{"formula": "In2S3", "sg": "Imm2, orthorhombic", "case": "[100] axis strained uniaxially by -1%", "xc": "r²SCAN", "strain energy [meV atom⁻¹]": 0.565, "uniaxial stress σ (positive in tension) [GPa]": -0.653}
{"formula": "cubic Sr2Si", "sg": "Fm-3m", "case": "+1.6% biaxial strain in the (001) plane, other dimensions held", "xc": "r²SCAN", "strain energy [meV atom⁻¹]": 4.393, "half-trace of the in-plane stress tensor (compression negative) [GPa]": 1.235}
{"formula": "Sc3AlN4", "sg": "Cmmm", "case": "-1% biaxial strain in the (001) plane", "xc": "PBEsol", "strain energy [meV atom⁻¹]": 3.390, "half-trace of the in-plane stress tensor (compression negative) [GPa]": -5.158}
{"formula": "Sr6ZrO8", "sg": "Fm-3m, cubic", "case": "[111] axis strained uniaxially by +4.5%", "xc": "r²SCAN", "strain energy [meV atom⁻¹]": 15.60, "uniaxial stress σ (positive in tension) [GPa]": 6.492}
{"formula": "Al5P3As2", "sg": "R3m", "case": "+1.2% biaxial strain in the (0001) plane", "xc": "GFN1-xTB (tight binding)", "strain energy [meV atom⁻¹]": 2.749, "half-trace of the in-plane stress tensor (compression negative) [GPa]": 1.666}
{"formula": "MoN2", "sg": "P-6m2, hexagonal", "case": "+2.25% (0001) biaxial strain, out-of-plane dimension fixed", "xc": "LDA", "strain energy [meV atom⁻¹]": 20.88, "half-trace of the in-plane stress tensor (compression negative) [GPa]": 15.84}
{"formula": "SrCa3S4", "sg": "P4/mmm", "case": "+1.5% uniaxial strain along [110]", "xc": "PET-OMat-S (machine-learned potential)", "strain energy [meV atom⁻¹]": 1.796, "uniaxial stress σ (positive in tension) [GPa]": 1.514}
{"formula": "Ba2HfS4", "sg": "I4/mmm", "case": "-1.5% biaxial strain in the (001) plane", "xc": "LDA", "strain energy [meV atom⁻¹]": 6.188, "half-trace of the in-plane stress tensor (compression negative) [GPa]": -2.580}
{"formula": "SrMg2N2", "sg": "P-3m1, trigonal", "case": "[1-100] axis strained uniaxially by +1.5%", "xc": "PET-OMat-S (machine-learned potential)", "strain energy [meV atom⁻¹]": 1.663, "uniaxial stress σ (positive in tension) [GPa]": 2.414}
{"formula": "Mg2SiO4", "sg": "P-3m1, trigonal", "case": "ε_biax = +1% in the (0001) plane", "xc": "PET-OMAD-S (machine-learned potential)", "strain energy [meV atom⁻¹]": 1.493, "half-trace of the in-plane stress tensor (compression negative) [GPa]": 2.236}
{"formula": "rhombohedral MoS2", "case": "[11-20] axis strained uniaxially by -1.5%", "xc": "rev-vdW-DF2", "strain energy [meV atom⁻¹]": 2.741, "uniaxial stress σ (positive in tension) [GPa]": -3.263}
{"formula": "InGa2P3", "sg": "Cmc21, orthorhombic", "case": "ε_biax = -1.2% in the (100) plane", "xc": "PBEsol", "strain energy [meV atom⁻¹]": 3.235, "half-trace of the in-plane stress tensor (compression negative) [GPa]": -1.999}